DFT results

WSSe (Cm), -1.5% uniaxial strain along [010] by vdW-DF-cx -> directionally averaged hole effective mass (harmonic mean) 0.793 mₑ, ΔE vs. the undeformed cell 2.977 meV/atom, σ (uniaxial, tension positive) -3.402 GPa
AlSr4SbO8 (C2/m, #12) by DFT (r2SCAN) (remark: doubtful) -> directionally averaged hole effective mass (harmonic mean) 3.122 mₑ
Ca3SiSe (Imma, #74), -3% biaxial strain in the (001) plane by DFT (r2SCAN) -> directionally averaged hole effective mass (harmonic mean) 0.645 mₑ, ΔE vs. the undeformed cell 8.189 meV/atom, average in-plane normal stress (+ tensile, − compressive) -1.479 GPa
B3PAsSb (P3m1, #156) by MS2 -> directionally averaged hole effective mass (harmonic mean) 0.273 mₑ
cubic Cs3Sb by PBE+rVV10L -> directionally averaged hole effective mass (harmonic mean) 0.735 mₑ
SnTiSr2O6 (Fm-3m, #225), -2% biaxial strain in the (001) plane by DFT-PBEsol (remark: doubtful) -> directionally averaged hole effective mass (harmonic mean) 1.087 mₑ
MgS (F-43m, #216) by DFT-PBEsol -> directionally averaged hole effective mass (harmonic mean) 0.662 mₑ
GeSi7C8 (R3m), +0.8% biaxial strain in the (0001) plane by r²SCAN+rVV10 -> directionally averaged hole effective mass (harmonic mean) 0.606 mₑ, ΔE vs. the undeformed cell 2.516 meV/atom, average in-plane normal stress (+ tensile, − compressive) 4.726 GPa
AlGaIn2S6 (Cm, #8) by DFT-PBEsol -> directionally averaged hole effective mass (harmonic mean) 0.929 mₑ
In2GaAlN4 (P3m1) by DFT-PBE -> directionally averaged hole effective mass (harmonic mean) 0.293 mₑ
Zr3Se2S4 (P-1, #2), +1% biaxial strain in the (001) plane, other dimensions held by TASK -> directionally averaged hole effective mass (harmonic mean) 0.867 mₑ
NaSbF6 (Fm-3m, #225) by DFT-PBE (remark: doubtful) -> directionally averaged hole effective mass (harmonic mean) 5.673 mₑ
Mo2S3Se (P-3m1) by GFN1-xTB (tight binding) (remark: doubtful: it relaxed to a cell whose proportions differ from the given one's by over 8%) -> directionally averaged hole effective mass (harmonic mean) 1.087 mₑ
Cd3Mg2STe4 (Cm, #8), -2.4% uniaxial strain along [010], other dimensions held by DFT (LDA) -> directionally averaged hole effective mass (harmonic mean) 0.494 mₑ
Li5PS4Cl2 (Amm2, #38), +1% biaxial strain in the (001) plane, other dimensions held by GLLB-SC -> directionally averaged hole effective mass (harmonic mean) 1.716 mₑ
MoWS2Se2 (P3m1, #156), +2% uniaxial strain along [11-20] by PBE+D3(BJ) -> directionally averaged hole effective mass (harmonic mean) 0.725 mₑ, ΔE vs. the undeformed cell 4.353 meV/atom, σ (uniaxial, tension positive) 3.794 GPa
Sn4Ge2HfSiO16 (Fmmm, #69), +1.2% shear strain between [001] and [010] by DFT (r2SCAN) -> directionally averaged hole effective mass (harmonic mean) 1.889 mₑ, ΔE vs. the undeformed cell 0.265 meV/atom, τ_shear 0.660 GPa
Cd6S5Se (P3m1), +1.6% biaxial strain in the (10-10) plane, other dimensions held by DFT-PBEsol -> directionally averaged hole effective mass (harmonic mean) 0.333 mₑ, ΔE vs. the undeformed cell 4.675 meV/atom, average in-plane normal stress (+ tensile, − compressive) 2.004 GPa
Cu7InO4 (C2/m, #12) by PBE+D3(BJ) (remark: doubtful: the gap is so narrow that the bands may be inverted) -> directionally averaged hole effective mass (harmonic mean) 1.412 mₑ
BiNbLi2O6 (R-3, #148) by DFT-PBEsol -> directionally averaged hole effective mass (harmonic mean) 2.029 mₑ
MgTe (Fm-3m) by DFT-PBEsol -> directionally averaged hole effective mass (harmonic mean) 0.436 mₑ, polycrystalline shear modulus in the Voigt-Reuss-Hill approximation 33.16 GPa, Hill-averaged Young's modulus 81.58 GPa, VRH Poisson's ratio 0.230, longitudinal acoustic velocity (polycrystalline average) 4.395 km s⁻¹, transverse sound velocity vt of the polycrystalline aggregate 2.602 km s⁻¹
rutile-type MgH2, at 16 GPa by DFT (r2SCAN) -> directionally averaged hole effective mass (harmonic mean) 0.957 mₑ
Ca3VSe4 (Pm-3m) by RPBE+U -> directionally averaged hole effective mass (harmonic mean) 0.412 mₑ, highest spin magnetic moment among all atomic sites 2.766 Bohr magnetons
YScIn2N4 (Cm), +3% shear strain between [001] and [010] by optB88-vdW (remark: doubtful) -> directionally averaged hole effective mass (harmonic mean) 0.577 mₑ